First-principles data

| formula | symmetry | method | intraband plasma frequency [eV] | root-mean-square Fermi velocity [×10⁵ m/s] | electrical resistivity times electron MFP [×10⁻¹⁶ Ω m²] | plasma frequency along the direction where it is lowest [eV] | maximum Drude plasma frequency [eV] | ρλ along the most favorable axis [×10⁻¹⁶ Ω m²] |
|---|---|---|---|---|---|---|---|---|
| La3IrAl3Si2 | P-62m | r²SCAN | 2.54 | 4.30 | 33.4 | 2.26 | 3.04 | 21.4 |